compound & symmetry & theory & result \\
\hline
MnSe$_2$O$_5$ & C2/c, #15 & r²SCAN+U & mean Bader atomic volume of manganese 10.2 Å3; mean Bader atomic volume of selenium 15.1 Å3; mean Bader atomic volume of oxygen 14.7 Å3 \\
BaTiSeS2 & C2221 & r2SCAN meta-GGA & occupation n_5p per Ba atom 6.0; barium 5p band centre (filled states only, Fermi level at zero) -13.11 eV; occupation n_3d per Ti atom 2.7; occupation n_4p per Se atom 4.9; selenium 4p band centre (filled states only, Fermi level at zero) -2.31 eV; occupation n_3p per S atom 4.8 \\